Pd8InSb2 [Cm, no. 8] by r2SCAN meta-GGA => resistivity × MFP, worst axis 22.4 ×10⁻¹⁶ Ω m²
Hf3Zr5N8 [R-3m, no. 166] by r2SCAN meta-GGA => resistivity × MFP, worst axis 8.96 ×10⁻¹⁶ Ω m²
Au3InSn [P21/m] by r2SCAN meta-GGA => resistivity × MFP, worst axis 13.0 ×10⁻¹⁶ Ω m²
GdAu2Si2 [I4/mmm, no. 139] by r2SCAN meta-GGA => resistivity × MFP, worst axis 20.6 ×10⁻¹⁶ Ω m²
RhGa2Al [Cmcm, no. 63] by r2SCAN meta-GGA => resistivity × MFP, worst axis 20.3 ×10⁻¹⁶ Ω m²
TaRuSi [Pnma] by r2SCAN meta-GGA => resistivity × MFP, worst axis 22.4 ×10⁻¹⁶ Ω m²
CoPdIn2 [P4/mmm, no. 123] by r2SCAN meta-GGA => resistivity × MFP, worst axis 18.8 ×10⁻¹⁶ Ω m², current spin polarization 51 %
Y8AsP3Te3 [R-3m, no. 166] by r2SCAN+rVV10 => resistivity × MFP, worst axis 65.0 ×10⁻¹⁶ Ω m²
Tl2Mn2InSe6 [C2/m, no. 12] by r2SCAN+rVV10 => resistivity × MFP, worst axis 95.7 ×10⁻¹⁶ Ω m², current spin polarization 94 %
Ba2Zn6In [P-3m1, no. 164] by r2SCAN meta-GGA => resistivity × MFP, worst axis 19.4 ×10⁻¹⁶ Ω m²
V2NiSi2 [C2/m, no. 12] by r2SCAN meta-GGA => resistivity × MFP, worst axis 92.6 ×10⁻¹⁶ Ω m²
La2PtGe6 [C2/m, no. 12] by r2SCAN meta-GGA => resistivity × MFP, worst axis 107 ×10⁻¹⁶ Ω m²